Task: estimate the r2SCAN+rVV10 with HSE06 band edges result for rock-salt terbium nitride (100)/tetragonal Ba2ZrO4(001) (remark: 4f levels left out).
Answer: band offset VBM(TbN) − VBM(Ba2ZrO4) 3.26 eV and band offset CBM(TbN) − CBM(Ba2ZrO4) -0.62 eV

Q: What does dielectric-dependent PBE0 give for amorphous Nb0.8Y0.2O2.3 in contact with 4H-SiC (remark: a learned potential made the glass)?
A: The theoretical E_g of the dielectric is 5.303 eV.